Simulation summary

Formula & Space group & System & Theory & Remark & Result \\
\hline
rhombohedral ordered Mg0.5Hg0.5O & R-3m, rhombohedral & Mg-on-Hg antisite defect (Mg_Hg) & r2SCAN with HSE06 band edges & - & transition level ε(+/0) measured from the VBM 0.10 eV; transition level ε(+/0) measured down from the CBM 3.11 eV \\
YAG (Y3Al5O12) & Ia-3d, cubic & O vacancy (V_O) & DD-RSH-CAM & further charges may be stable & transition level ε(2+/+) measured from the VBM 4.90 eV; transition level ε(2+/+) measured down from the CBM 3.25 eV; transition level ε(+/0) measured from the VBM 5.20 eV; transition level ε(+/0) measured down from the CBM 2.94 eV \\
trigonal BaZnO2 & P3121, trigonal & Ba-on-Zn antisite defect (Ba_Zn) & DD-RSH-CAM & - & transition level ε(2+/+) measured from the VBM 1.27 eV; transition level ε(2+/+) measured down from the CBM 4.17 eV; transition level ε(+/0) measured from the VBM 1.75 eV; transition level ε(+/0) measured down from the CBM 3.69 eV \\
cubic ordered Mg0.75Zn0.25Se & P-43m, cubic & substitutional Al on the Mg site (Al_Mg) & DD-RSH-CAM & - & transition level ε(+/0) measured from the VBM 4.07 eV; transition level ε(+/0) measured down from the CBM 0.05 eV; transition level ε(0/−) measured from the VBM 4.08 eV; transition level ε(0/−) measured down from the CBM 0.04 eV \\
rhombohedral ordered ZnSe0.8S0.2 & R3m, rhombohedral & S-on-Zn antisite defect (S_Zn), Wyck. 3a, frac. coords. 0 0 0.6 & DD-RSH-CAM & - & transition level ε(2+/+) measured from the VBM 0.19 eV; transition level ε(2+/+) measured down from the CBM 2.89 eV; transition level ε(+/0) measured from the VBM 0.74 eV; transition level ε(+/0) measured down from the CBM 2.33 eV; transition level ε(0/−) measured from the VBM 2.07 eV; transition level ε(0/−) measured down from the CBM 1.01 eV \\
Ag7PS6 & P213 & Br on S's site, site 4a at 0.97 0.97 0.97 & r2SCAN with HSE06 band edges & - & transition level ε(+/−) measured from the VBM 1.83 eV; transition level ε(+/−) measured down from the CBM 0.13 eV \\
Ba3Nb2O2(PO4)4 & P-1 & interstitial H & DD-RSH-CAM & - & transition level ε(+/0) measured from the VBM 4.52 eV; transition level ε(+/0) measured down from the CBM 2.69 eV; transition level ε(0/−) measured from the VBM 6.99 eV; transition level ε(0/−) measured down from the CBM 0.22 eV \\
α-Mg3As2 & - & substitutional Li on the Mg site (Li_Mg) & r2SCAN with HSE06 band edges & further charges may be stable & transition level ε(0/−) measured from the VBM 0.23 eV; transition level ε(0/−) measured down from the CBM 1.82 eV \\